{"formula": "LuScS2Br2", "case": "Te on the Br site (next to 2 Lu) in a sheet, sublattice concentration 1/12", "xc": "r²SCAN+D3(BJ)", "total spin moment m_s of the cell [Bohr magnetons]": 1, "largest single-site spin moment (m_max) [Bohr magnetons]": 0.626}
{"formula": "ordered Al2Ge0.5Si0.5O5", "sg": "Amm2", "case": "N on the O site (site 4 of 6), sublattice concentration 1/30", "xc": "TASK", "total spin moment m_s of the cell [Bohr magnetons]": 0.997, "largest single-site spin moment (m_max) [Bohr magnetons]": 0.615}
{"formula": "SrTa2O6", "sg": "Pnma", "case": "Ag substituting for Sr, 1 in 4", "xc": "r2SCAN meta-GGA", "total spin moment m_s of the cell [Bohr magnetons]": 1, "largest single-site spin moment (m_max) [Bohr magnetons]": 0.425}
{"formula": "scheelite-type BaWO4", "case": "neutral W vacancy, 24-site supercell", "xc": "r2SCAN meta-GGA", "total spin moment m_s of the cell [Bohr magnetons]": 6, "largest single-site spin moment (m_max) [Bohr magnetons]": 1.383}